ωB97M-V//r2SCAN+rVV10 with a CCSD(T) cluster correction run on α-cristobalite SiO2(101) with 4.9 single Si-OH groups per nm², etch step (*O)2(*S)SiF + HF(g) → (*O)(*S)SiF2 + *OH (HF breaking the Si-O back bond; S in place of one of the site's O neighbours), 1.63 nm² cell (remark: r2SCAN+rVV10 missed its lab check on barriers) finished: energy barrier from the adsorbed state = 1.79 eV, transition-state energy relative to the separated reactants = 1.16 eV, energy barrier for the back reaction = 0.99 eV
r2SCAN+rVV10//rev-vdW-DF2 run on adsorbed SiClF3 on Ni–Si-terminated NiSi(010) (lattice constants ordered b < a < c) (remark: the same calculation in rev-vdW-DF2 missed its lab check) finished: adsorbate binding energy (negative = attractive) = -0.32 eV, formation energy w.r.t. HF(g) + SiH4(g) + HCl(g) + H2(g) = -5.30 eV
one-shot HSE06 on r2SCAN+rVV10 orbitals and geometries run on free-standing (101) slab of polar orthorhombic (Pca21) HfO2 with 4 cation layers, polar axis c, with 3 H2O taken up on each face and 1 × (H⁺ taken off on the positive face and H⁺ added on the negative face) per 36 Å² cell (remark: not checked against measurements; sensitive to the arrangement of H; the k-mesh can miss a band edge) finished: ionization energy (IE) of the surface toward which the polarization points = 7.63 eV, E_vac − E_VBM at the negative polar surface = 6.48 eV, EA of the positively polarized surface = 1.98 eV, electron affinity χ of the negatively poled surface = 0.82 eV, computed energy band gap (counting any surface states) = 5.65 eV
transition-state theory on r2SCAN+rVV10 run on clean (110) facet of Mo, bis(ethylcyclopentadienyl)ruthenium adsorbed on a full inhibitor layer of (dimethylamino)trimethylsilane (bound by SiMe3(NMe2) → SiC5H14N* + ½ H2; 2.0 per nm²), 1.54 nm² cell (remark: not checked against measurements; the adsorbed precursor has a lower state, perhaps behind a barrier; with estimated vibrations) finished: activation energy of non-dissociative desorption at 250 °C (Arrhenius) = 0.67 eV, log10 of the prefactor of molecular desorption in s⁻¹ at 250 °C = 18.2, log10 of the first-order rate constant for molecular desorption in s⁻¹ at 150 °C = 10.3, log10 of the first-order rate constant for molecular desorption in s⁻¹ at 250 °C = 11.8, log10 of the first-order rate constant for molecular desorption in s⁻¹ at 350 °C = 12.8
transition-state theory on rev-vdW-DF2//r2SCAN+rVV10 run on clean (110) facet of W, reaction HfCp(NMe2)3 → C11H22HfN3* + H* (by C-H scission; HfCp(NMe2)3 = (cyclopentadienyl)tris(dimethylamido)hafnium) at a full inhibitor layer of CF3COOH (bound by CF3COOH → C2OF3* + O* + ½ H2; 3.4 per nm²), less one molecule per cell,, 1.48 nm² cell, gas at 10 Pa (remark: not checked against measurements; a product has no bond to the surface, and might desorb; with estimated vibrations) finished: log10 of the rate constant of the reverse reaction in s⁻¹ at 250 °C = 8.4
RPBE//rev-vdW-DF2 run on decomposition of adsorbed CH3N(CH3)CH2CN(CH3)CH3 to adsorbed CH3N(CH3)CH2C and adsorbed N(CH3)2 on Al/Ni-terminated NiAl(110) finished: barrier height from the adsorbed reactant to the transition state = 0.45 eV
rev-vdW-DF2//r2SCAN+rVV10 run on NH2/NH-terminated amorphous Si3N4 (4.3 NH2/nm², 4.3 NH/nm²), reaction [C5H7O2]* + MoCl5 → Cl* + [C5H7O2]MoCl4 at a full inhibitor layer of acetylacetone (enol) (bound by Hacac + NH2* → C5H7O2* + NH3; 3.4 per nm²), 1.16 nm² cell (remark: not checked against measurements; its edge-sharing tetrahedra may be unusually reactive; one patch of a glass that a learned potential made; the slab has a lower form) finished: energy change of reaction from isolated reactants to adsorbed products = -0.10 eV, overall energy change of reaction from isolated reactants to isolated products = -0.72 eV
LAK on r2SCAN geometries run on amorphous InGaO_x (In/Ga = 1/1), O atom (bonded to 1 In and 2 Ga; 2.69 Å from the defect) at an O vacancy holding one H (charge -1; as H on metal; the missing O was bonded to 3 In and 1 Ga; nearest metals Ga at 1.7 Å, In at 1.8 Å, In at 2.5 Å, Ga at 3.6 Å and Ga at 3.7 Å) (remark: such values missed their lab check; a learned potential made the glass; metals trap two of the electrons, and in HSE06 such forms are almost never as stable as charge +1) finished: ¹⁷O C_Q = 3.85 MHz
PBE0-D3(BJ)//ωB97X-D3(BJ) run on gaseous VCp, name: (cyclopentadienyl)vanadium (remark: not checked against measurements) finished: vertical first electron affinity = 0.12 eV
r2SCAN meta-GGA run on amorphous InGaZnO4 with a low mass density of 4.75 g cm⁻³, O atom (bonded to 2 In, 1 Ga and 1 Zn; 2.95 Å from the defect) at an O vacancy holding one H (charge +1; as H on metal; the missing O was bonded to 2 In and 1 Ga; nearest metals Ga at 1.9 Å, In at 2.1 Å, In at 2.5 Å, Ga at 3.3 Å and In at 3.7 Å) (remark: not checked against measurements; a learned potential made the glass; without the cell's charged background, about 0.2 eV higher per unit of positive charge; with the core hole its sign may differ) finished: initial-state O 1s core-level binding energy shift relative to the O average in the defect-free film = 0.77 eV, defect-induced initial-state shift in the O 1s binding energy of the same atom = 0.33 eV
PBE0-D3(BJ) run on gas-phase reaction BiH2(OiPr) → BiH2 + OiPr (remark: not checked against measurements) finished: bond strength as the dissociation enthalpy at T = 298 K = 221.8 kJ/mol, ΔS of reaction at T = 298 K and p = 1 bar = 163 J/(mol K)
r2SCAN+rVV10 run on sphalerite-type AlN with 12.5% Zn occupancy of the cation sites and a compensating vacancy fraction of 4.17% on the N sites, stress-free, one quasi-random Al42Zn6N46 cell finished: average Bader charge of Al = 2.48 e, average Bader charge of Zn = 1.01 e, average Bader charge of N = -2.40 e
HSE06//r2SCAN+rVV10 run on F-covered InP(110) at a coverage of 4.1 F atoms/nm², starting from the clean surface, 1.47 nm² cell (remark: a rebuilt layer, which a real surface needn't reach; r2SCAN+rVV10 missed its lab check on level shifts) finished: E_VBM − E_vac for the upper half of the slab = -5.72 eV, LUMO level of the upper half of the slab relative to vacuum = -3.84 eV
GGA-PBEsol run on antipolar Pbca phase of ZrO2 with 6.25% Si substitution on the cation sublattice, clamped to the polar phase's (001) plane at -1% biaxial strain, in its own lowest orientation, one quasi-random Zr30Si2O64 cell (remark: not checked against measurements) finished: total energy relative to the ferroelectric orthorhombic (Pca2_1) film = 15.3 meV per formula unit
PBEsol on r2SCAN+rVV10 geometries run on SrTiO3/LaScO3 superlattice (perovskite structure, (111) orientation), 3 and 1 cation planes in turn, stress-free, space group P1, pseudocubic axes a ≤ b ≤ c (remark: not checked against measurements; its symmetry isn't settled) finished: average strontium Born charge along a = 2.49 e, average Born effective charge of Sr along the b axis = 2.55 e, average dynamical effective charge of strontium in the c direction = 2.57 e, average lanthanum Born charge along a = 4.15 e, average Born effective charge of La along the b axis = 4.30 e, average dynamical effective charge of lanthanum in the c direction = 4.32 e
ωB97M(2)//PBE0-D3(BJ) run on gas-phase reaction YCl3(OH2) → YCl3 + H2O (remark: not checked against measurements) finished: bond strength as the dissociation enthalpy at T = 298 K = 116.0 kJ/mol
LC-ωPBE-D3(BJ)/SMD//B3LYP-D4 run on H2PO4⁻-promoted hydrolytic scission of the Si–N bond of the Si3N4 model cluster Si(NHSiH3)2(NH2)-NH2 in water, 3 further explicit waters, etchant at 1 mol/L, associative path (remark: this method missed its lab check) finished: reactant-complex free energy at 25 °C, referenced to the free reactants = 12.3 kJ/mol, Gibbs free energy change at 25 °C from the separated reactants to transition state 1 (Si-O bond-forming step) = 29.7 kJ/mol, relative free energy ΔG of the adduct IM1 at 25 °C (separated reactants taken as zero) = -21.5 kJ/mol, ΔG of TS2 vs. separated reactants (H transfer, 25 °C) = 24.3 kJ/mol, ΔG(IM2) relative to isolated reactants (adduct, T = 25 °C) = -35.1 kJ/mol, relative Gibbs energy of the third transition state (Si-O bond formation, 25 °C, separated reactants = 0) = 10.7 kJ/mol
r2SCAN meta-GGA run on iridium (Ir) (Fm-3m), self-supporting film (orientation (100), thickness 1.16 nm), 6 atomic layers, with 6.7 Cl atoms/nm² adsorbed in an ordered layer on the top face finished: Cl height above the topmost atom of the film = 1.94 Å, d_min(Cl_ads–Ir) = 2.40 Å
HSE06 hybrid DFT run on FeSi-type RuSi (P213), Ge on Si's site (remark: this method missed its lab check) finished: sole stable charge state = 0.00 e
ωB97M-V//ωB97X-D3(BJ) run on gaseous Ni(EtCp)2, name: bis(ethylcyclopentadienyl)nickel finished: ionization energy without geometry relaxation = 6.60 eV, adiabatic IP = 6.24 eV
r2SCAN+rVV10 run on Ir substitutional at the W site of freestanding single-layer 2H-WS2 finished: equilibrium charge state at midgap = 0.00 e
HSE06+rVV10 on r2SCAN+rVV10 geometries run on one Y atom on suspended single-layer 1H-WS2 with two vertically aligned S vacancies, one per face (remark: not checked against measurements) finished: cross-layer diffusion barrier starting at the landing site = 6.31 eV
ωB97M-V/SMD//B3LYP-D4 with no outer waters run on aqueous [Ag(C3H4N2)(H2O)3]⁺ ion, roughly tetrahedral, singlet, ligand bound by 1 ring N, protonated at ring N; ligand, in any protonation state: pyrazole finished: HOMO energy = -9.592 eV, E_LUMO (possibly a diffuse state) = 0.408 eV, gas-to-solution transfer energy (continuum solvent model) = -248.8 kJ/mol, dipole moment in the center-of-mass frame = 3.37 D
r2SCAN meta-GGA run on vanadium nitride (VN) (P-6m2), vacancy-mediated migration of Co, on N's site, paired with a vacancy of N, rich limits set by the pure elements or spontaneous vacancies, ignoring other compounds (remark: this method missed its lab check; an upper bound; a lower path may be missing; diffusion in real samples may be far faster) finished: diffusion activation energy at the equilibrium vacancy concentration under V-rich conditions = 3.56 eV, diffusion activation energy at the equilibrium vacancy concentration under N-rich conditions = 6.27 eV
r2SCAN on HSE06 geometries run on HfZrO4 (Pc), Mg on Hf's site, polar orthorhombic phase, Hf and Zr in alternate (001) planes, charge -1, spin 1/2, about C1 symmetry, nucleus: O with 2 Hf at 2.03 to 2.21 Å and 1 Zr at 2.17 Å, 2.6 Å from the atom with the most spin (remark: in a test radical the isotropic part was over 25% off the all-electron value) finished: Fermi contact hyperfine coupling a_iso of ¹⁷O = -17.7 MHz, uniaxial hyperfine constant b of the oxygen-17 nucleus (A∥ = a + 2b) = -15.3 MHz
r2SCAN+rVV10 run on AlN(0001) with H background coverage around the reaction site, reaction C2H5* → C2H5(g) (desorption of a radical) at a surface Al atom, H on three top atoms in four, a neighbouring Al bears H, 1.00 nm² cell (remark: not checked against measurements) finished: desorption energy, ΔE_des = 3.68 eV
transition-state theory on ωB97M-V//r2SCAN+rVV10 run on Si(100)-(2×1), with one F on each dimer atom, etch step (*Si)2(*SiF)GeF + HF(g) → (*Si)2GeF2 + *SiHF (HF breaking the Ge-Si dimer bond; Ge in place of the reacting Si atom), 1.18 nm² cell (remark: r2SCAN+rVV10 missed its lab check on barriers) finished: log10 of the rate in s⁻¹ at which a free site reacts over the barrier with the gas at 1 Torr, 25 °C = -19.1, log10 of the rate in s⁻¹ at which a free site reacts over the barrier with the gas at 1 Torr, 250 °C = -9.6, log10 of the rate in s⁻¹ at which a free site reacts over the barrier with the gas at 1 Torr, 600 °C = -4.4, log10 of the unimolecular rate constant in s⁻¹ at 25 °C, adsorbed state to transition state = -15.9, log10 of the unimolecular rate constant in s⁻¹ at 250 °C, adsorbed state to transition state = -3.5, log10 of the unimolecular rate constant in s⁻¹ at 600 °C, adsorbed state to transition state = 3.1
r2SCAN + a Boltzmann size-effect model run on ZrGa2-type TiAl2, (100) top surface, current along [001], single crystal with fully diffuse surfaces, with the a axis shorter than b (remark: not checked against measurements; its bulk resistivity comes from a calculation that missed its lab check) finished: ρ_film (5 nm, 295 K) = 43.8 μΩ-cm, ρ_film (10 nm, 295 K) = 33.4 μΩ-cm, ρ_film (20 nm, 295 K) = 27.7 μΩ-cm
r2SCAN+rVV10//rev-vdW-DF2 run on dissociation of adsorbed SiH2F2 into adsorbed SiHF2 and H on Rh(211) (remark: the same calculation in rev-vdW-DF2 missed its lab check; it probably has a faster way to split; no saddle, as the path falls straight to the products; the slab's lower magnetic state isn't used; a reactant or product has no intact minimum; further bonds break past the saddle) finished: barrier along the proposed path, relative to the gas-phase reactant = -2.88 eV
GGA-PBEsol run on aluminum (Al) (Fm-3m), in uniaxial strain normal to (111), lateral lattice held finished: true stress σ at a tensile strain of 1.2% = 1.50 GPa, true stress σ at a tensile strain of 3% = 3.45 GPa, true stress σ at a tensile strain of 6% = 6.05 GPa, true stress σ at a tensile strain of 9% = 8.00 GPa, true stress σ at a tensile strain of 12% = 9.43 GPa, true stress σ at a tensile strain of 15% = 10.5 GPa
r2SCAN on r2SCAN+rVV10 geometries run on hydrogenated amorphous silicon carbonitride (SiCN:H) with 21% H (modelled as Si46N32C26H28), one Ne atom, at one cell's bottleneck, in a ring of 6 Si, 3 C and 3 N atoms, centred 1.47 Å from the nearest atom of the undisturbed glass, closest contact Ne to H 1.87 Å (remark: not checked against measurements; the glass is a bond-switching model) finished: permeation activation energy E_P (maximum along the most favorable pathway through the glass, measured from the free gas) = 2.06 eV, activation energy for diffusion, from the most stable site to the top of the easiest path through the glass = 2.07 eV
HSE06 ΔSCF on r2SCAN+rVV10 geometries run on (0001)-oriented α-Al2O3 with its surface hydroxylated to 15.3 bridging OH per nm², C atom (in C2H5Al; bonded to 3 H and C) of the adsorbed product of the step O-H* + O-AlEt2* → (O)2AlEt* + C2H6 (earlier: AlEt3 monomer binds at O-H and loses Et as C2H6), coverage 0.73 per nm² (remark: its lab check passed, but had no case like this; the product may have lower forms) finished: C 1s XPS binding energy referred to the vacuum level of the surface before adsorption and calibrated to a single measured peak = 289.29 eV